Computed values

BaAg2S2 (P-3m1), electrons in the conduction band
functional: r2SCAN+SOC
thermopower at 300 K for a doping level of 1e+18 cm⁻³: -297 μV/K
thermopower at 300 K for a doping level of 1e+19 cm⁻³: -124 μV/K
thermopower at 300 K for a doping level of 1e+20 cm⁻³: -34 μV/K